Simulation summary

an unsupported 6-cation-layer ZrO2 (100) slab cleaved from the monoclinic P21/c phase (adsorbate density 2 H2O/28 Å² on each face) was studied in HSE06 on r2SCAN+rVV10 geometries (remark: not checked against measurements), where its relative energy ΔE taking the bulk m-phase (P21/c) and isolated H2O at 0 K as zero equals -6.4 meV per cation.

a vacuum-separated Hf0.5Zr0.5O2 (001) slab containing 6 cation planes and constructed from the nonpolar orthorhombic structure (space group Pbcn) (Miller indices referred to a 5.0 × 5.7 × 5.2 Å cell, alternating Hf and Zr planes, 2 H2O adsorbed per 28 Å² cell on each surface) was studied in r2SCAN+rVV10 (remark: not checked against measurements), where its relative energy ΔE taking the bulk m-phase (P21/c) and isolated H2O at 0 K as zero equals 70.0 meV per cation and its energy of the uncleaved crystal above the bulk monoclinic phase (space group P21/c) equals 131.8 meV per cation.

an unsupported 5-cation-layer HfO2 (111) slab cleaved from the monoclinic P21/c phase (adsorbate density 5 H2O/49 Å² on each face) was studied in r2SCAN on r2SCAN+rVV10 geometries (remark: not checked against measurements), where its relative energy ΔE taking the bulk m-phase (P21/c) and isolated H2O at 0 K as zero equals -132.5 meV per cation.